r2SCAN+rVV10 predicts that C15H15NSe2 (space group P-1) has an electric field gradient Vzz at N of -9.67 ×10²¹ V/m², a (Vxx − Vyy)/Vzz at the N site of 0.20, an unsigned quadrupole coupling constant (QCC) of N of 4.78 MHz and a highest zero-field quadrupole resonance frequency of the N nuclei of 3.83 MHz.
r2SCAN+rVV10 predicts that monoclinic Y2CeI6 (space group C2/m, No. 12) has an electric field gradient Vzz at Y of -1.55 ×10²¹ V/m² and a (Vxx − Vyy)/Vzz at the Y site of 0.67.
r2SCAN predicts that Zr4AgAu3 (space group P4mm) has an electric field gradient Vzz at Ag of -5.42 ×10²¹ V/m² and a (Vxx − Vyy)/Vzz at the Ag site of 0.00.
r2SCAN+rVV10 gives monoclinic C9H8O2S (space group P21, No. 4) an electric field gradient Vzz at S of -2.04 ×10²¹ V/m², a (Vxx − Vyy)/Vzz at the S site of 0.12, an unsigned quadrupole coupling constant (QCC) of S of 3.43 MHz and a highest zero-field quadrupole resonance frequency of the S nuclei of 1.72 MHz.